First-principles data

Q: What does AK13 give for TiInCu2NaSe4 (P-42m, no. 111)?
A: The calculated electronic band gap is 1.5 eV.

Task: estimate the DFT (PBEsol) result for InGa4AlP6 (Pmm2).
Answer: cell volume per atom 21 Å^3/atom

Q: What does HSE12s give for Al2PdRhFe2Hf2 (P-4m2, no. 115) (remark: doubtful: the run may have ended in a false, metastable or unconverged electronic or spin state)?
A: The density of states N(E) averaged over approximately EF ± 0.2 eV is 0.117 states/eV per atom, the spin polarization P close to the Fermi level is 98.94 % and the maximum site-projected spin moment is 1.045 μB.

Q: What does PET-OMat-S (machine-learned potential) give for FeSi-type AlPt?
A: The polycrystalline longitudinal sound velocity is 4.758 km/s, the isotropic aggregate VS is 2.438 km/s and the Debye temperature ΘD from the average sound velocity is 330.9 K.

Task: estimate the WC result for SrY2S3 (P-3m1) (P3m1 order with 17% unlike pairs) (remark: doubtful: it includes the strain energy of another functional's geometry).
Answer: ΔEf -2.3 eV/atom

Task: estimate the r²SCAN+rVV10 result for Mo2TaZrS8 (Pmm2, no. 25) (+2% biaxial strain in the (010) plane, other dimensions held).
Answer: density of states N(E) averaged over approximately EF ± 0.4 eV 0.491 states/eV per atom, elastic strain energy 11.05 meV per atom and average of the two in-plane principal stresses (tension taken as positive) 4.565 GPa

Q: What does PET-OMAD-S (machine-learned potential) give for ordered PbMgS0.5Se1.5 (P3m1, no. 156)?
A: The cell volume per atom is 30 Å^3/atom.

Q: What does DFT (PBEsol) give for Mn2Hg2SeTe3 (Cm) (remark: doubtful: it relaxed to a cell whose proportions differ from the given one's by over 8%)?
A: The ΔEf is 0.0 eV/atom.

Task: estimate the PET-OMat-S (machine-learned potential) result for Cu2RhIrMo4 (P4/mmm, no. 123).
Answer: compression modulus 232 GPa

Task: estimate the SevenNet-l3i5 (machine-learned potential) result for TiAg5 (Cmmm) (remark: without LO-TO splitting).
Answer: highest phonon wavenumber at q = 0 (without LO–TO splitting) 168 cm-1

Task: estimate the hybrid DFT (HSE06) result for AlNi12Sb3 (P4/mmm, no. 123).
Answer: ΔEf -0.2 eV/atom

Task: estimate the rev-vdW-DF2 result for CdAl5 (Pmma, no. 51).
Answer: density of states N(E) averaged over approximately EF ± 0.4 eV 0.381 states/eV per atom

Task: estimate the BEEF-vdW result for Zr3NbSe5Te3 (P3m1, no. 156).
Answer: ΔEf -0.9 eV/atom

Task: estimate the r²SCAN+rVV10 result for C10H16N2O3Te4 (C2/c, no. 15).
Answer: ΔEf -0.1 eV/atom

Experiment gives unstrained AlTa2 (P42/mnm) a band gap of 0 eV (metallic, no gap).
Q: What does DFT (r2SCAN) give for σ-AlTa2 (-1.2% biaxial strain in the (001) plane)?
A: The calculated electronic band gap is 0.0 eV.

Q: What does SevenNet-l3i5 (machine-learned potential) give for AlFeSe3 (Cmc21, no. 36) (remark: doubtful: it relaxed to a cell whose proportions differ from the given one's by over 8%)?
A: The ΔEf is -0.4 eV/atom.